* Cd3ZnTeSSe2 [Pm], 1 + 1 superlattice: mBJ (remark: doubtful: the cells may differ in a second way, such as a distortion that only some of them made, so their differences needn't come from the stated change) directionally averaged hole effective mass (harmonic mean) 0.435 m0
* Li2TaNbO6 [R3], 1 + 1 superlattice: PBEsol directionally averaged hole effective mass (harmonic mean) 2.086 m0
* AlGaP2 [P-4m2], 1 + 1 superlattice: PBE+D3 directionally averaged hole effective mass (harmonic mean) 0.282 m0
* SnMgSiGeN4 [Pm], 2 + 2 superlattice: PBEsol (remark: doubtful) directionally averaged hole effective mass (harmonic mean) 0.972 m0
* rock salt CaTe: PBEsol directionally averaged hole effective mass (harmonic mean) 0.308 m0
* cubic SrTiO3 [Pm-3m]: LDA (remark: doubtful) directionally averaged hole effective mass (harmonic mean) 1.070 m0
* ZnAlPS [R3m]: LDA directionally averaged hole effective mass (harmonic mean) 0.348 m0
* CdHgZn2S2Se2 [P3m1], 1 + 1 superlattice: LDA directionally averaged hole effective mass (harmonic mean) 0.174 m0